Crystal; Space group; Case; Functional; Remark; Result
Si(110) covered with hydrogen except at the reacting site; -; "band of the rock of SiH3 bonded to Si (mixed with the rock of SiH2 bonded to two Si; 2 modes per cell) at the reacting site before the step Si2H5* → SiH* + SiH4(g) (at two bonded surface atoms (Si-Si2H5 and Si-H)), supercell cross-section 1.3 nm²"; r²SCAN+rVV10; -; proportion of the band due to the named motion 54 %
low-density amorphous structure of InGaZnO4 at 5.53 grams per cubic centimetre; -; 24 Zn atoms, undefected host, quenched structure no. 7; r²SCAN with semicore states; "such values missed their lab check; a learned potential made the glass"; "average magnitude of the ⁶⁷Zn quadrupole coupling constant C_Q over all Zn atoms 22.9 MHz; average magnitude of C_Q(⁶⁷Zn) for the 21 Zn atoms bonded to 4 O 22.9 MHz; average magnitude of C_Q(⁶⁷Zn) for the 3 Zn atoms bonded to 5 O 23.3 MHz"
amorphous In-Ga-Zn oxide (In:Ga:Zn = 1:4:1); -; "O atom (neighbours Zn at 1.97 Å (which has 4 O), Zn at 2.00 Å (5 O), Ga at 2.03 Å (5 O), In at 2.35 Å (4 O); 3.25 Å from the defect) at an O vacancy holding one H (charge 0; as H on metal; the missing O was bonded to 1 In, 1 Ga and 1 Zn; nearest metals Ga at 1.7 Å, In at 1.8 Å, Zn at 2.1 Å, Ga at 3.5 Å and Zn at 3.6 Å)"; HSE06 on r²SCAN geometries; "not checked against measurements; a learned potential made the glass; it may ionize in a larger cell; this form is never the stable one in HSE06"; "isotropic ¹⁷O hyperfine constant a_iso -65.8 MHz; ¹⁷O hyperfine coupling Axx (smallest-magnitude principal value) -55.8 MHz; ¹⁷O hyperfine principal value (intermediate in magnitude) -56.0 MHz; oxygen-17 principal hyperfine parameter A of largest magnitude -85.5 MHz"
zinc-blende InP; F-43m; Sb on In's site, charge +1, 1 unpaired electron, no free-carrier scattering, 1e20 defects/cm³; PBEsol (partly with r²SCAN force constants) + T-matrix and Boltzmann transport; "the same calculation in r2SCAN missed its lab check on dopants that give free carriers; the defect's scattering is probably a little low; leaves out scattering by the defect's spin or reorientation; from a small supercell, whose images affect the defect strongly"; "⟨τph-def⁻¹⟩ at 0.5 THz (IFC perturbation only) 0.21 ns⁻¹; ⟨τph-def⁻¹⟩ at 1 THz (IFC perturbation only) 6.8 ns⁻¹; ⟨τph-def⁻¹⟩ at 1.5 THz (IFC perturbation only) 72 ns⁻¹; ⟨τph-def⁻¹⟩ at 2 THz (IFC perturbation only) 31 ns⁻¹; ⟨τph-def⁻¹⟩ at 3 THz (IFC perturbation only) 4.1 ns⁻¹"
gaseous IrCp(NMe3); -; name: (cyclopentadienyl)(trimethylamine)iridium; ωB97X-D3(BJ); -; zero point energy (ZPE) 5.661 eV
gas-phase reaction Mo(NtBu)2Et2 → Mo(NtBu)2Et + Et; -; -; a collision-limit estimate on ωB97M-V//PBE0-D3(BJ); not checked against measurements; "log10 k∞ (s⁻¹), upper bound, 200 °C -8.2; log10 k∞ (s⁻¹), upper bound, 300 °C -3.2; log10 k∞ (s⁻¹), upper bound, 400 °C 0.3"
hydroxylated (0001) surface of α-Al2O3 with a bridging OH density of 15.3 nm⁻²; -; "surface O atom (bonded to H and 2 Al, and to Al of the adsorbate; donating 2 H bonds to O; 0.1 Å above the adsorbate-free surface's top heavy atom) beside the adsorbed product of the step O-AlMe2* + O3 → O-AlMe(OOOMe)* (earlier: AlMe3 monomer binds at O-H and loses Me as CH4), areal coverage of 0.73 per square nanometer"; r²SCAN ΔSCF on r²SCAN+rVV10 geometries; "its lab check passed, but had no case like this; the product may have lower forms"; "oxygen 1s ionisation energy referred to the adsorbate-free surface's vacuum level after calibration against a single measured line 536.27 eV; XPS chemical shift of O 1s from the substrate component 2.03 eV; O 1s CLS in the initial-state approximation, relative to the substrate peak 1.45 eV; relaxation contribution to the O 1s chemical shift with respect to the substrate peak 0.58 eV"
gaseous RhF5; -; name: rhodium pentafluoride; ωB97M-V//ωB97X-D3(BJ); -; "fluorine 2p content of the orbital vacated by vertical electron removal 54 %; rhodium 4d content of the orbital vacated by vertical electron removal 45 %; RMS radius of the orbital vacated by vertical ionization 1.5 Å"
the reactant complex of the gas-phase reaction WF6 + Si(NH2)4 → W(NHSi(NH2)3)F5 + HF; -; "singlet; second reactant: a molecular model of an amino group; surface modeled: silicon nitride"; ωB97X-D3(BJ); -; "tungsten–fluorine distance for the bond that the reaction cleaves 1.88 Å; Mayer bond order of the W–F bond broken in the reaction 0.99; hydrogen–nitrogen distance for the bond that the reaction cleaves 1.02 Å; Mayer bond order of the H–N bond broken in the reaction 0.92; tungsten–nitrogen distance for the bond that the reaction forms 2.25 Å; Mayer bond order of the W–N bond formed in the reaction 0.59"
boron-doped Hf0.5Zr0.5O2 in the polar Pca2_1 phase, B on 6.25% of cation sites with compensating V_O on 1.56% of O sites; -; stress-free, one Hf15Zr15B2O63 SQS, homogeneous ferroelectric reversal along the tetragonal-mediated path; r²SCAN+rVV10; the tetragonal structure is distorted; "mean distance moved by the anions relative to the cations 0.495 Å; average effective charge carried by an anion during switching -1.97 e"
gaseous FeCp2⁻; -; quartet, anion of: bis(cyclopentadienyl)iron; ωB97X-D3(BJ); the ion is at best metastable; "Fe partial atomic charge (Hirshfeld) 0.11 e; q_Hirshfeld per Cp ligand -0.56 e; Fe Hirshfeld spin population 2.77; Hirshfeld spin population on each cyclopentadienyl ligand 0.11"
gas-phase reaction Pt(CH3)3Cp → Pt(CH3)2 + cyclo[CH(CH3)CHCHCHCH]; -; -; ωB97M(2)//PBE0-D3(BJ); not checked against measurements; ΔHr(T = 298 K) 171.7 kJ/mol
bare Ru(0001); -; band of the antisymmetric Ru-O stretch of O bonded to three Ru (2 modes per cell) at the reacting site after the step MoO2Cl2 → MoOCl2* + O*, 1.0 nm² cell; DFT (PBEsol); the product may have lower forms; ⟨d⟩ of the stretching bonds 1.979 Å
Si(OSiH3)3-OH + NH2OH(aq) (Si–O cleavage, attack via the etchant's O, SiO2 cluster model); -; extra explicit waters: 3, etchant: 1 M, mechanism: associative; ωB97M-V/SMD//B3LYP-D4; this method missed its lab check; "reactant complex (RC) electronic energy relative to infinitely separated reactants -37.7 kJ/mol; relative electronic energy of TS1 (Si–O bond forming, separated reactants = 0) -20.5 kJ/mol; relative electronic energy of the first intermediate (adduct, separated reactants = 0) -44.9 kJ/mol; electronic energy of the hydrogen-transfer transition state (TS2) referenced to the infinitely separated reactants 4.9 kJ/mol; E_elec rel. to isolated reactants (2nd intermediate, adduct) -2.7 kJ/mol; TS3 electronic energy (Si-O bond breaks, vs. free reactants) 5.9 kJ/mol"
the reaction HCl* → Cl* + H* on Ir(111) precovered with 5.8 O per nm²; -; 1.03 nm² cell; r²SCAN+rVV10//rev-vdW-DF2; "the same calculation in rev-vdW-DF2 missed its lab check on clean surfaces' barriers; any barrier to entering the layer is left out"; energy of the activated complex relative to the reactant in the gas phase -0.44 eV
gas-phase dissociative electron attachment e⁻ + guan → (CH3)2CHNC(N(CH3)2)NC(CH3)2⁻ + H; -; parent molecule: the neutral radical of the N,N'-diisopropyl-2-dimethylamidoguanidinato ligand; r²SCAN-D4//ωB97X-D3(BJ); not checked against measurements; thermochemical threshold Eth(0 K) 1.34 eV